monoclinic Al2Cu2Te3S (C2, no. 5) / r²SCAN+rVV10 / total magnetic moment per atom: 0.00 μ_B/atom